{"formula": "tetragonal Mn4Fe2Pd2CoNi3", "sg": "I4mm", "xc": "r²SCAN", "ρ_calc [g/cm^3]": 8.360, "⟨dNN⟩ [Å]": 2.514, "lattice parameter along the a axis [Å]": 4.004, "c [Å]": 19.31, "average distance from Ni to its 12 nearest neighbors [Å]": 2.621, "average distance from Co to its 12 nearest neighbors [Å]": 2.608}
{"formula": "Ag5Al", "sg": "Cmmm", "xc": "SOGGA", "ΔHf [eV per atom]": -0.1}
{"formula": "tetragonal CaMnNiP2", "sg": "I-4m2", "xc": "DFT-LDA", "remark": "without LO-TO splitting", "highest phonon wavenumber at q = 0 (without LO–TO splitting) [cm⁻¹]": 410}
{"formula": "tetragonal TiRh2Sn (1 0 0) surface", "sg": "I4/mmm", "case": "4.1 Å film", "xc": "r²SCAN", "⟨dNN⟩ [Å]": 2.644, "distance between the top and bottom atomic planes of the slab [Å]": 2.756, "shortest interatomic contact [Å]": 2.593}
{"formula": "orthorhombic K2CuSb", "sg": "Cmcm", "xc": "SOGGA", "ΔHf [eV per atom]": -0.2}
{"formula": "trigonal RhPd (11-20) surface", "sg": "P3m1", "case": "8.1 Å film", "xc": "r²SCAN", "⟨dNN⟩ [Å]": 2.609, "distance between the top and bottom atomic planes of the slab [Å]": 6.812, "shortest interatomic contact [Å]": 2.510}
{"formula": "Ruddlesden–Popper Sr3Ti2O7", "case": "Re_{Sr} (9-fold site), 1 in 12", "xc": "mBEEF", "total spin moment ms of the cell [μ_B]": 0.999, "maximum spin magnetic moment on a single atom [μ_B]": 0.852}
{"formula": "monoclinic Mo3Ti2S5Se5", "sg": "Cm", "xc": "BEEF-vdW", "remark": "doubtful: it includes the strain energy of another functional's geometry", "ΔHf [eV per atom]": -0.8}
{"formula": "Pt3Zn2", "sg": "R-3m", "case": "(10-11) surface, 9.7 Å film", "xc": "BEEF-vdW", "remark": "doubtful: it includes the strain energy of another functional's geometry", "E_surf [J m-2]": 1.5}
{"formula": "monoclinic Pt2AsN3", "sg": "P21", "xc": "PET-OMAD-S (machine-learned potential)", "remark": "doubtful: the cell and its end members may not have kept one structure", "mixing enthalpy with respect to Pa-3 PtN2 and Pa-3 PtAs2 [meV atom⁻¹]": 318.0}
{"formula": "YPtAu2", "sg": "I-4m2", "case": "neutral Pt interstitial, 36-atom cell", "xc": "r²SCAN-L", "near-Fermi-level density of states (DOS, window half-width ≈ 0.4 eV) [states/eV per atom]": 0.375}
{"formula": "monoclinic Cs2KAu3C6", "sg": "C2/m", "xc": "PBEsol+D3", "remark": "doubtful: it includes the strain energy of another functional's geometry", "mixing enthalpy with respect to P4/mmm CsAuC2 and P4/mmm KAuC2 [meV atom⁻¹]": 9.934}
{"formula": "triclinic CsInBr3 (0 0 1) surface", "sg": "P-1", "case": "8.7 Å film", "xc": "GGA-PBEsol", "calculated smallest valence-to-conduction band gap at the same k-point [eV]": 2.883}
{"formula": "Ru2Co2NiAl5", "case": "thin film exposing the (11-20) face, about 8 Å thick (on the ordered crystal's own axes), with Cu for the outermost Al", "xc": "HISS", "calculated energy gap [eV]": 0.0}
{"formula": "tetragonal TiPd4Ni3Ge4 (0 0 1) surface", "sg": "P-42m", "case": "19.2 Å film", "xc": "GGA-PBEsol", "net magnetic moment μ [Bohr magnetons per atom]": 0.0}
{"formula": "orthorhombic WRuO4", "sg": "Cmmm", "xc": "GGA-PBEsol", "ΔHf [eV per atom]": -1.6}
{"formula": "tetragonal CaAlSi (1 0 0) surface", "sg": "I41md", "case": "12.6 Å film", "xc": "MACE-MPA-0 (machine-learned potential)", "E_surf [J m-2]": 0.8}
{"formula": "tetragonal LaRhNiGa2", "sg": "P4/nmm", "xc": "HSE", "near-Fermi-level density of states (DOS, window half-width ≈ 0.2 eV) [states/eV per atom]": 0.408}
{"formula": "monoclinic In4HgTe3 (0 1 0) surface", "sg": "P2/c", "case": "8.7 Å film", "xc": "r²SCAN", "near-Fermi-level density of states (DOS, window half-width ≈ 0.2 eV) [states/eV per atom]": 0.333}
{"formula": "HfFe6Ga6", "sg": "Immm", "case": "neutral Fe vacancy (site 2 of 2), 26-atom cell, from the pure elements", "xc": "HSE", "remark": "doubtful: it includes the strain energy of another functional's geometry", "formation energy [eV]": 1.5}
{"formula": "orthorhombic red lead (1 0 0) surface", "sg": "Pbam", "case": "6.8 Å film", "xc": "HSE", "valence band maximum below the vacuum level [eV]": 6.8}
{"formula": "triclinic barium bismuth oxyborate", "sg": "P-1", "case": "neutral Va_{B}, 28-atom cell, from the pure elements", "xc": "PBEsol+D3(BJ)", "remark": "doubtful: it includes the strain energy of another functional's geometry", "formation energy [eV]": 9.2}
{"formula": "orthorhombic HfIn2", "sg": "Cmmm", "xc": "PET-OMat-S (machine-learned potential)", "atomic volume [Å³/atom]": 22}
{"formula": "MnCr3Ga2", "sg": "Amm2", "xc": "r²SCAN", "ρ_calc [g/cm^3]": 8.085, "⟨dNN⟩ [Å]": 2.426, "lattice parameter along the a axis [Å]": 4.107, "b-axis lattice constant [Å]": 4.109, "c [Å]": 8.528, "average distance from Mn to its 8 nearest neighbors [Å]": 2.463}